Task: estimate the HISS result for a Si dangling bond (backed by two C and one N) near the interface of nitrided SiO2 on 4H-SiC(11-20) (0.6 Å into the 4H-SiC from interface 2, total charge +1, reaction: Si-H + H in a bond of the channel → bare Si + H2) (remark: one path at one site in one model; the bonds that change differ from those named; the same calculation in HSE06 missed its lab check).
Answer: energy of the initial state relative to the neutral dangling bond alone, H2 in the gas and a hole at the valence edge of 4H-SiC -1.80 eV, energy of the transition state relative to the neutral dangling bond alone, H2 in the gas and a hole at the valence edge of 4H-SiC -0.74 eV and energy of the final state relative to the neutral dangling bond alone, H2 in the gas and a hole at the valence edge of 4H-SiC -1.87 eV

Task: estimate the HISS result for a Si DB backed by three C atoms near the 4H-SiC(0001)/Al2O3 interface (0.9 Å into the 4H-SiC from interface 1, the Si face, (0001), of 4H-SiC against Al2O3, total charge +1, reaction: among the atoms of Si-H + H in a bond of the channel, a step that breaks C-H, Si-H and Al-O and forms O-H) (remark: one path at one site in one model; an end point may not be fully relaxed; not checked against measurements).
Answer: energy of the initial state relative to the neutral dangling bond alone, H2 in the gas and a hole at the valence edge of 4H-SiC -1.53 eV